Pbcn HfO2 (100) slab in vacuum (6 cation layers), indices based on a 4.9 × 5.7 × 5.2 Å unit cell, -3% in-plane biaxial strain, no adsorbates
functional: r2SCAN+rVV10
remark: not checked against measurements; the film left that phase as it relaxed, and what it became depends on the search
(E_slab − N·E_bulk)/(2A), with E_bulk at the same strain as the slab: 1.864 J m-2
energy difference ΔE relative to the undeformed monoclinic (P21/c) bulk crystal: 696.1 meV per cation
magnitude of the vacuum potential step across the slab: 0.00 eV

polar o-phase (Pca21) ZrO2 (111) film with 3 layers of metal ions and vacuum on both sides, polar axis along c, 4 O per surface replaced by 2 F each, per 46 Å² cell
functional: r2SCAN+rVV10
remark: not checked against measurements; includes the effect of the field from its faces' net charge; it may have no barrier to the lower form; only metastable
slab excess energy over the bulk crystal and isolated HF and H2O at 0 K, divided by the combined area of both faces: -0.979 J m-2
formation energy relative to bulk monoclinic P21/c and gas-phase HF and H2O at 0 K: -431.5 meV per cation
E_sub per substitution of 2 F for one O on the pristine slab, using HF and producing H2O (negative when energetically favoured): -1.786 eV
energy relative to the most stable structure found for this film: 38 meV per cation